DFT results

We ran HSE06//r2SCAN+rVV10 on a rearranged configuration of F-bearing a-Al2O3 after F-for-O substitution (2.7 O nm⁻², 2 F per O) (surface area of 1.11 nm² per cell) (remark: one patch of a glass that a learned potential made) and found that its VBM of the upper half of the slab vs. vacuum is -9.99 eV and its E_CBM − E_vac for the slab's top half is -3.33 eV.

When the reaction GaCl3(g) → GaCl2* + Cl* (dissociative adsorption) at the two atoms of one dimer (bare Si and bare Si) on otherwise Cl-terminated Si(001)-(2×1) (A = 2.36 nm² per surface cell) is calculated with HSE06-D3(BJ)//r2SCAN+rVV10 with a ωB97M-V cluster correction (remark: not checked against measurements), the energy of adsorption before reaction, with negative values for bound states is -1.21 eV and the reaction energy with the separated reactants as the zero of energy, to the product is -2.52 eV.

We ran DFT (LDA) on Hf0.5Zr0.5O2:Ba (Pca2₁, 3.12% cation-site substitution, 1.56% of O sites vacant for charge balance) ((001) layer strained biaxially by 0%, random alloy modelled by a single Zr16Hf15BaO63 SQS, no domain walls, long axis as 1 and polarization direction as 3, fluorite taken as the nonpolar reference) (remark: not checked against measurements) and found that its e33 piezoelectric coefficient is -1.65 C m⁻², its e31 piezoelectric coefficient is -1.19 C m⁻², its e32 piezoelectric coefficient is -1.69 C m⁻², its e15 piezoelectric coefficient is -0.17 C m⁻² and its e24 piezoelectric coefficient is 0.66 C m⁻².

We ran r2SCAN+rVV10 on Si-doped wurtzite Al0.67Sc0.33N with Si on 18.8% of cation sites and charge-compensating vacancies on 6.25% of cation sites (cell and ions relaxed to zero stress, single Al20Sc16Si9N48 SQS cell) and found that its mean BEC of Al perpendicular to c is 2.67 e, its average Born effective charge of Al along the c axis is 2.75 e, its mean BEC of Sc perpendicular to c is 3.08 e, its average Born effective charge of Sc along the c axis is 3.28 e, its mean BEC of Si perpendicular to c is 3.33 e and its average Born effective charge of Si along the c axis is 3.49 e.

We ran ωB97M-V without VV10//ωB97X-D3(BJ) on gaseous HfHCl (name: chlorohydridohafnium) (remark: spin-contaminated) and found that its total dipole moment is 1.53 D.

We ran ωB97M-V//ωB97X-D3(BJ) on gaseous RhF5⁻ (doublet, anion of: rhodium pentafluoride) and found that its relative electronic energy of the quartet state (doublet = 0) is 0.54 eV.

When N(CH3)2 transfer from Al(N(CH3)2)3Cl* to the Al/Ni-terminated NiAl(110) surface to give Al(N(CH3)2)2Cl* and N(CH3)2* is calculated with harmonic transition-state theory on rev-vdW-DF2 (remark: this method missed its lab check on barriers), the log10 k_fwd (s⁻¹) at 200 °C is 11.1, the log10 k_fwd (s⁻¹) at 300 °C is 11.4, the log10 k_fwd (s⁻¹) at 400 °C is 11.6 and the log10 of the backward rate constant in site⁻¹ s⁻¹ at 300 °C and unit coverages is 5.7.

When the model's 2 Si atoms bonded to three Si and one N in the Si in a stack of nitrided SiO2 film on the Si(001) substrate is calculated with PBEsol on HSE06 geometries (remark: atoms' shifts narrowly missed their lab check; one small model of the interface; the frozen core made Si's shifts 12% too large in test molecules), the average Si 2p binding-energy shift in the initial-state approximation, referenced to the mean of the interior Si atoms is 0.54 eV, the lower end of the range of initial-state Si 2p binding energy shifts from the average line inside the Si is 0.52 eV and the highest Si 2p binding energy shift in the initial-state approximation, referenced to the average inside the silicon is 0.57 eV.

When B2 MgAu (Pm-3m) is calculated with r2SCAN + SOC (remark: not checked against measurements), the SF, summed over both spins is 34.1 Å⁻², the Fermi velocity averaged over the Fermi surface is 14.1 ×10⁵ m/s and the DOS at EF is 0.270 states/(eV atom).

When aqueous-phase [TaF2(OH)3(H2O)] (octahedral structure, 2S + 1 = 1) is calculated with B3LYP-D4/C-PCM with 12 explicit outer waters, the mean distance from tantalum to the coordinated fluorine atoms is 1.964 Å, the mean Ta–O(hydroxo) distance is 1.935 Å, the mean Ta–O(water) bond distance is 2.192 Å, the number of H-bonds donated to outer-shell waters is 5 and the number of HOH···solute hydrogen bonds from the outer waters is 3.

We ran HSE06 on r2SCAN+rVV10 geometries on Zr in place of Hf at the 180° domain wall on (010) in polar orthorhombic (Pca21) Hf0.5Zr0.5O2 (with the tetragonal pattern kept and the polar layers in register, cations ordered in planes that alternate along c, at -2% biaxial strain across the polar axis, charge 0, defect at (0, 0, 0) of the non-polar parent's cell, one defect per 53 Å² of wall, wall moving with oxygen staying in its cation tetrahedron) (remark: not checked against measurements) and found that its ΔE‡ for motion of the undefected domain wall, same area of wall is 0.098 eV.

We ran r2SCAN+rVV10 on AlMe2(OiPr) adsorbed on Ru(0001), with a quarter layer of O in hcp hollows (2×2) (adsorbed as the whole molecule, 0.99 per square nanometre) and found that its total Bader charge summed over the adsorbate atoms, net of nuclear charge is 0.18 e and its ΔWF on adsorption is -0.33 eV.

When O ingress at the Si-terminated (111) face of CoSi2 (O coverage 2.0 × 10¹⁴ cm⁻², on-surface → subsurface (to 2.58 Å depth), lowest-energy site for each) is calculated with RPBE on rescaled rev-vdW-DF2 geometries (remark: not checked against measurements; the thin clean slab is slightly more stable with its upper planes slid), the ZPE-uncorrected overall barrier is 2.21 eV.

When a 3-atom Mn cluster on bare Ti-terminated TiN(111) (energetically best arrangement flat on the substrate) is calculated with DFT-PBEsol (remark: the slab's magnetism may be an artefact), the r_min(Mn-Mn) within the cluster is 2.61 Å, the shortest adsorbate–Ti(surface) distance is 2.55 Å, the Bader charge transfer from the cluster to the support (positive when the cluster loses electrons) is -1.40 e, the total Hirshfeld spin moment of the cluster is 10.2 Bohr magnetons and the E_adh (vs. isolated cluster at its as-adsorbed geometry, positive if bound) is 8.85 eV.

We ran RPBE + Boltzmann transport on TaPd2 (Immm, orthorhombic) (remark: the same calculation in r2SCAN missed its lab check) and found that its ρa(673 K), phonon-limited is 31.4 uOhm cm, its phonon-limited electrical resistivity along b at 673 K is 29.1 uOhm cm, its electron-phonon resistivity at 673 K along [001] is 70.5 uOhm cm and its phonon-limited electrical resistivity at 673 K, averaged over directions is 37.3 uOhm cm.

We ran transition-state theory on optB88-vdW//r2SCAN+rVV10 on HfI4 adsorbed on a full inhibitor layer of acetylacetone (enol) (bound by Hacac → C5H7O2* + ½ H2; 2.7 per nm²), less one molecule per cell, on W(110) (clean surface) (A = 1.48 nm² per cell) (remark: not checked against measurements; with estimated vibrations) and found that its Arrhenius activation energy of molecular desorption at 250 °C is 2.97 eV, its decadic logarithm of the molecular desorption rate constant in s⁻¹ at 150 °C is -16.5, its decadic logarithm of the molecular desorption rate constant in s⁻¹ at 250 °C is -9.8 and its decadic logarithm of the molecular desorption rate constant in s⁻¹ at 350 °C is -5.2.

When gaseous ZnEt2(OH2) (name: aquadiethylzinc) is calculated with PBE0-D3(BJ)//ωB97X-D3(BJ) (remark: not checked against measurements), the vertical ionization energy is 7.99 eV and the adiabatic IE is 7.33 eV.

When an interstitial O2 molecule in a-InZnO with In:Zn = 2:1 (adjacent to a void, where the charge 0 state is a triplet O2 molecule with no metal bound to either O) is calculated with DD-PBE0 (remark: a learned potential made the glass; not checked against measurements, and a related check on crystals missed; one site in one model), the transition level ε(0/2−) measured down from the CBM is 0.42 eV, the transition level ε(0/1−) measured down from the CBM is 0.89 eV and the transition level ε(1−/2−) measured down from the CBM is -0.05 eV.

When a vacancy of Zr in monoclinic ZrO2 (P21/c) (charge -3, spin 1/2, about C1 symmetry, nucleus: O with 2 Zr at 1.92 to 1.96 Å, 2.86 Å from the atom with the most spin) is calculated with DFT-HSE06 (remark: this charge is never the stable one), the ¹⁷O principal hyperfine coupling constant (smallest in magnitude) is -1.24 MHz, the oxygen-17 hyperfine interaction tensor eigenvalue with the middle absolute value is -1.75 MHz, the largest-magnitude principal value of the ¹⁷O hyperfine tensor is -8.98 MHz and the core contribution to the ¹⁷O Fermi contact term is 1.73 MHz.

When La2Pd2In (P4/mbm, tetragonal) (relaxed using the r2SCAN functional) is calculated with r2SCAN + Boltzmann transport with a constant mean free path (remark: this method missed its lab check; the mean Hall coefficient's sign depends on the scattering that is assumed; the bands' parts of the mean Hall coefficient nearly cancel, so unequal scattering could change even its sign), the low-field ordinary Hall constant at 295 K for a field applied along the a direction (positive if hole-like) is 1.16 ×10⁻¹⁰ m³/C, the low-field ordinary Hall coefficient RH at 295 K for B ∥ c is 2.62 ×10⁻¹⁰ m³/C and the ordinary RH at 295 K (low-field limit, directional average, negative if electron-like) is 1.65 ×10⁻¹⁰ m³/C.

When a shorted capacitor of polar (Pca21) HfO2 (001) between Si-ended MoSi2(001) electrodes (8 cation planes thick, tetragonal MoSi2 strained to fit the film, abrupt single-domain model, polarization counted from cubic fluorite) is calculated with RPBE on r2SCAN+rVV10 geometries (remark: not checked against measurements), the electric field in the film perpendicular to the interfaces (positive in the polarisation direction) is 3.7 MV/cm.

We ran r2SCAN + SOC + Boltzmann transport on D022 Al3Nb (D0_22 structure) (remark: the same calculation in r2SCAN missed its lab check) and found that its ρa(295 K), phonon-limited is 26.1 uOhm cm, its electron-phonon resistivity at 295 K along [001] is 24.4 uOhm cm and its phonon-limited electrical resistivity at 295 K, averaged over directions is 25.5 uOhm cm.

When the gas-phase reaction MoOF4 + Si(O)(OSiH3)2 → MoO(OSiF(OSiH3)2)F3 (second reactant: a molecular model of a silanone, which is an Si=O; surface modeled: silica) is calculated with r2SCAN-D4//ωB97X-D3(BJ) (remark: not checked against measurements; the new group bends back onto the metal, which a surface may not allow), the enthalpy of reaction at 298 K is -338.5 kJ/mol.

When a Ga atom (bonded to 4 O; 3.71 Å from the defect) at an O vacancy holding one H (charge +1; as H on metal; the missing O was bonded to 3 In and 1 Ga; nearest metals Ga at 1.9 Å, In at 2.2 Å, In at 2.4 Å, In at 2.6 Å and Ga at 3.6 Å) in amorphous InGaZnO4 (a-InGaZnO4) is calculated with LAK on r2SCAN geometries (remark: such values missed their lab check; a learned potential made the glass), the gallium-71 quadrupolar coupling C_Q is 16.2 MHz.